DFT results

crystal	space group	case	functional	result
WSTe	Cm	-	PBE+D3(BJ)	shortest distance from S to its first shell of neighbours 2.391 Å; longest distance from S to its first shell of neighbours 2.440 Å
TiSn3S4Te4	C2/m	-	r2SCAN	shortest distance from S to its first shell of neighbours 2.442 Å; longest distance from S to its first shell of neighbours 2.646 Å
HgZnGa4S8	C2	-	PBE	shortest distance from S to its first shell of neighbours 2.313 Å; longest distance from S to its first shell of neighbours 2.562 Å
W4S3Se5	Pm	-	PBE+D3(BJ)	shortest distance from S to its first shell of neighbours 2.404 Å; longest distance from S to its first shell of neighbours 2.416 Å
Cs2FeGaS4	C2	-	LDA	shortest distance from S to its first shell of neighbours 2.231 Å; longest distance from S to its first shell of neighbours 2.267 Å
As4SeS	Pc	-	r2SCAN+D3(BJ)	shortest distance from S to its first shell of neighbours 2.224 Å; longest distance from S to its first shell of neighbours 2.224 Å
PtSn2Nb2S10	Cm	sheared by +3% between the [001] and [010] axes	PBE+D3(BJ)	shortest distance from S to its first shell of neighbours 2.308 Å
CdHg2S3	Cm	-	PBEsol	shortest distance from S to its first shell of neighbours 2.529 Å; longest distance from S to its first shell of neighbours 2.551 Å
HfZrS2TeSe	Pm	-	PBE+D3(BJ)	shortest distance from S to its first shell of neighbours 2.510 Å; longest distance from S to its first shell of neighbours 2.568 Å
Mo2S3Se	C2/m	-	PBE+D3(BJ)	shortest distance from S to its first shell of neighbours 2.396 Å; longest distance from S to its first shell of neighbours 2.404 Å
GeSn3S5Se3	Pm	-	PBE+D3(BJ)	shortest distance from S to its first shell of neighbours 2.445 Å; longest distance from S to its first shell of neighbours 2.608 Å
PtSSe	C2/m	-	PBE+D3(BJ)	shortest distance from S to its first shell of neighbours 2.389 Å; longest distance from S to its first shell of neighbours 2.410 Å